Simulation summary

## MnP-type NiSi with Cu substituted on Si sites at the (101) twin boundary, 1 solute atom per 1.01 nm²
PBEsol results
remark: not checked against measurements; the fracture surfaces are metastable
Δ(2γ_int) per solute atom in the Rice-Wang model, solute at its most stable site on either fracture surface (negative = embrittling): -0.27 eV

## Ta(NH)F* → TaF* + NH* on TaN(10-11) (ε phase, N-term.)
optB88-vdW//rev-vdW-DF2 results
remark: this method puts whole depositions too far uphill
ΔE_rxn (species adsorbed separately): 0.24 eV

## gaseous H2O, name: water
ωB97M-V//ωB97X-D3(BJ) results
oxygen 2p content of the orbital vacated by vertical electron removal: 99 %
RMS radius of the vertically ionized orbital: 0.8 Å

## an isolated pair of neutral V and Pd atoms, lowest electronic state found, spin-unrestricted
scalar-relativistic r2SCAN results
⟨S^2⟩ at 1.2 Å separation: 3.76
⟨S^2⟩ at 1.3 Å separation: 3.76
⟨S^2⟩ at 1.4 Å separation: 3.76
⟨S^2⟩ at 1.5 Å separation: 3.77
⟨S^2⟩ at 1.6 Å separation: 3.78
⟨S^2⟩ at 1.8 Å separation: 3.90